Simulation summary

Compound  Symmetry  Case  Theory  Remark  Result
YTaC2  R-3m  Nb substituting for Ta, 1 in 7  r2SCAN  -  substitution energy 0.29 eV
Sn2PbGe8Si3  Cm  -  AM05  doubtful  density of states within about 0.4 eV of the Fermi level 0.109 states/eV per atom
MgGeO3 ilmenite  -  (11-20) facet, 9.9 Å slab  PBE0@PBE  -  electron affinity 3.55 eV
hexagonal BiVS4  #187  -  r2SCAN+rVV10  -  density of states within about 0.4 eV of the Fermi level 0.531 states/eV per atom; spin polarisation near the Fermi level 16.26 %; largest spin moment on one atom 1.169 μB
MnFeNi  P3m1  Co substituting for Ni, 11.1% Co  r2SCAN  doubtful: the cells may be in different spin or electronic states, so their differences needn't come from the stated change  mean distance from the doped site to its 12 nearest neighbours 2.572 Å
trigonal ordered Sn0.125Ge0.625Si0.25  #156  -  PBE  -  lattice constant a 4.097 Å; lattice constant c 13.45 Å
orthorhombic BSb  #42  -  HSE06  doubtful: the cell's symmetry or starting geometry may have kept it from a lower structure  calculated band gap 0.00 eV
hexagonal Ti2NCl  #187  (11-20) facet, 4.5 Å slab  LDA  -  electron affinity 4.27 eV